{"formula": "alpha-GaN", "case": "S substitutional on N, q = +1, n_def = 1 × 10²⁰ cm⁻³, no scattering by free carriers", "xc": "HSE06 (partly with r2SCAN force constants) + T-matrix and Boltzmann transport", "remark": "the same calculation in r2SCAN missed its lab check on dopants that give free carriers; the defect's scattering is probably a little low", "mean phonon-defect scattering rate (1 THz) [ns⁻¹]": 0.019, "mean phonon-defect scattering rate (1.5 THz) [ns⁻¹]": 0.12, "mean phonon-defect scattering rate (2 THz) [ns⁻¹]": 0.48, "mean phonon-defect scattering rate (3 THz) [ns⁻¹]": 6.4, "mean phonon-defect scattering rate (4 THz) [ns⁻¹]": 79, "mean phonon-defect scattering rate (6 THz) [ns⁻¹]": 42}
{"formula": "zinc-blende GaAs", "sg": "F-43m", "case": "Cl on As's site, neutral, Cl relaxed off the site, 1e20 defects/cm³", "xc": "r2SCAN + T-matrix and Boltzmann transport", "remark": "this method missed its lab check; rough, as an atom is too loosely held to be harmonic", "mean phonon-defect scattering rate (0.5 THz) [ns⁻¹]": 1.1, "mean phonon-defect scattering rate (1 THz) [ns⁻¹]": 120, "mean phonon-defect scattering rate (1.5 THz) [ns⁻¹]": 77, "mean phonon-defect scattering rate (2 THz) [ns⁻¹]": 92, "mean phonon-defect scattering rate (3 THz) [ns⁻¹]": 89, "mean phonon-defect scattering rate (4 THz) [ns⁻¹]": 170}
{"formula": "ZnInGaO₄", "sg": "R3m, #160", "case": "vacant O lattice site, ordered cell, site: O, coordination: 1 Zn + 3 In, charge: 0, defect conc.: 1E+20 cm-3", "xc": "HSE06 (partly with r2SCAN force constants) + T-matrix and Boltzmann transport", "remark": "the same calculation in r2SCAN missed its lab check; the real, disordered material conducts heat much less well; a lower structure may have been missed; this charge state may not be the stable one", "mean phonon-defect scattering rate (0.5 THz) [ns⁻¹]": 0.11, "mean phonon-defect scattering rate (1 THz) [ns⁻¹]": 2.8, "mean phonon-defect scattering rate (1.5 THz) [ns⁻¹]": 130, "mean phonon-defect scattering rate (2 THz) [ns⁻¹]": 80, "mean phonon-defect scattering rate (3 THz) [ns⁻¹]": 50, "mean phonon-defect scattering rate (4 THz) [ns⁻¹]": 64}
{"formula": "α-Ga₂O₃", "case": "Ge substitutional on Ga, q = +1, n_def = 1 × 10²⁰ cm⁻³, no scattering by free carriers", "xc": "HSE06 (partly with r2SCAN force constants) + T-matrix and Boltzmann transport", "remark": "the same calculation in r2SCAN missed its lab check on dopants that give free carriers; the defect's scattering is probably a little low", "mean phonon-defect scattering rate (1.5 THz) [ns⁻¹]": 0.091, "mean phonon-defect scattering rate (2 THz) [ns⁻¹]": 0.45, "mean phonon-defect scattering rate (3 THz) [ns⁻¹]": 5.4, "mean phonon-defect scattering rate (4 THz) [ns⁻¹]": 24, "mean phonon-defect scattering rate (6 THz) [ns⁻¹]": 15, "mean phonon-defect scattering rate (8 THz) [ns⁻¹]": 40}